{"formula": "Hf-V-Pd compound HfV2Pd9", "sg": "I4/mmm, no. 139", "xc": "DFT (r2SCAN)", "volume [Å³ per atom]": 15.0}
{"formula": "SrGeF6", "sg": "R-3m", "xc": "DFT (r2SCAN)", "m*_DOS (electrons) [m₀]": 0.59, "conduction band effective density of states Nc at room temperature [cm^-3]": 1.1e+19, "energy separation between the two lowest conduction bands [eV]": 4.13, "hole effective mass [m₀]": 2.9, "hole DOS effective mass [m₀]": 3.4, "effective DOS Nv (T = 300 K) [cm^-3]": 1.6e+20}